According to GGA-PBEsol, CrNiRh<sub>2</sub> [#123] has a near-Fermi-level density of states (DOS, window half-width ≈ 0.4 eV) of 1.219 states/eV per atom, a spin polarization ratio near the Fermi energy of 42.57 % and a largest local magnetic moment (spin contribution) of 1.768 Bohr magnetons.
According to GGA-PBEsol, V<sub>5</sub>Sb<sub>4</sub> [#87] has a volume per atom of 17.9 Å3/atom.
At the SCAN level, InNiSn [F-43m] shows a near-Fermi-level density of states (DOS, window half-width ≈ 0.4 eV) of 0.359 states/eV per atom.
According to PET-OMAD-S (machine-learned potential), a Sc<sub>2</sub>PdSi<sub>2</sub>(100) slab [#127] (6.3 Å thick) has a surface energy σ of 1.74 J/m².
At the HSE06 hybrid DFT level, Pt2NiCu2Al7 [Cm] shows a near-Fermi-level density of states (DOS, window half-width ≈ 0.4 eV) of 0.335 states/eV per atom.
According to PET-OMat-S (machine-learned potential), a Sc<sub>6</sub>Se<sub>5</sub>(110) slab [#12] (10.8 Å thick) has a surface energy σ of 0.76 J/m².
According to GGA-PBEsol, the Fe<sub>Co</sub> defect in CoSnF<sub>6</sub> [#148] (substitution level 1/4) has a M<sub>tot</sub> per cell of 13 Bohr magnetons and a largest local magnetic moment (spin contribution) of 3.657 Bohr magnetons.
According to PET-OMat-S (machine-learned potential), SrFeO<sub>6</sub>I [#149] (remark: not the ground state) has a bulk modulus of 88 GPa.
At the HSE06 hybrid DFT level, a neutral Ti vacancy in YTiNO2 [I212121] (40-atom cell) shows a calculated highest occupied to lowest unoccupied eigenvalue gap of 1.432 eV, a M<sub>tot</sub> per cell of 2 Bohr magnetons and a largest local magnetic moment (spin contribution) of 0.361 Bohr magnetons.
At the DFT-LDA level, CrAl<sub>2</sub> [#141] (remark: doubtful: it includes the strain energy of another functional's geometry) shows a ΔE<sub>f</sub> of -0.01 eV/atom.
According to rVV10, Zn<sub>4</sub>Te<sub>3</sub>Se [#107] has a bulk modulus of 24 GPa.
At the HSE06 hybrid DFT level, the V<sub>B</sub>[0] defect (4-fold site) in EuB<sub>3</sub>O<sub>6</sub> [#15] (40-site supercell, all Δμ = 0 relative to the elemental phases) (remark: doubtful: it includes the strain energy of another functional's geometry) shows a formation energy of 12.12 eV.
According to GGA-PBEsol, a CsY<sub>2</sub>TlSe<sub>4</sub>(11-20) slab [#187] (10.3 Å thick) has an EA of 2.54 eV.
According to GGA-PBEsol, a LaAg<sub>2</sub>Zn(11-20) slab [#166] (6.9 Å thick) has a near-Fermi-level density of states (DOS, window half-width ≈ 0.2 eV) of 0.792 states/eV per atom.
According to r2SCAN meta-GGA, the Ca<sub>Y</sub> defect in LaY<sub>2</sub>Ir<sub>7</sub>Cu<sub>2</sub> [#12] (substitution level 1/6) has a near-Fermi-level density of states (DOS, window half-width ≈ 0.4 eV) of 0.683 states/eV per atom.
According to PET-OMAD-S+D3(BJ) (machine-learned potential), Ga<sub>8</sub>Te<sub>5</sub>Se<sub>2</sub>S [#6] has a Hill shear modulus of 19.73 GPa, a Young's modulus E in the Hill approximation of 49.72 GPa, a highest zone-center phonon frequency of the computed cell of 308.8 cm⁻¹, an energy relative to the composition-weighted average of Ga<sub>8</sub>Te<sub>5</sub>Se<sub>3</sub> and Ga<sub>8</sub>Te<sub>5</sub>S<sub>3</sub> in their Pm forms of 1.747 meV per atom and a Poisson's ratio (Hill) of 0.260.
At the rVV10 level, a 2D slab of MoSSe [#58] (3 ML) shows an ionization energy of 5.28 eV.
According to r2SCAN meta-GGA, the Ta<sub>Sc</sub> defect (site 2 of 2) in Y<sub>3</sub>ScO<sub>6</sub> [#148] (substitution level 1/4) has a substitutional energy of 5.09 eV.
According to PET-OMat-S (machine-learned potential), P substituting for C in Cs2MnFeC6N6 [I4/mmm] (1 in 12) has a substitutional energy of 1.51 eV.
At the BEEF-vdW level, PtCo<sub>2</sub>Cu<sub>2</sub>Al<sub>5</sub> [#12] shows a volume per atom of 14.0 Å3/atom.
According to PBEsol+DMFT, karelianite (vanadium sesquioxide) has a largest persistent d-electron local moment in the paramagnet of 1.625 Bohr magnetons and a max. instantaneous d moment of 2.059 Bohr magnetons.
At the HSE06 hybrid DFT level, the (001) surface of Mg2YGa4 [C2/c] (8.6 Å film) shows a workfunction of 3.93 eV.
At the rev-vdW-DF2 level, the In<sub>Tl</sub> defect in KTlSe<sub>2</sub> [#140] (substitution level 1/8) shows a calculated widest DOS gap near the Fermi level E<sub>F</sub> of 1.087 eV and a calculated highest occupied to lowest unoccupied eigenvalue gap of 1.087 eV.
At the r2SCAN+rVV10+SOC level, the Ag<sub>Hg</sub> defect in MgHgZn<sub>2</sub>Se<sub>4</sub> [#8] (substitution level 1/4) (remark: doubtful: it includes the strain energy of another functional's geometry) shows a substitutional energy of 0.93 eV.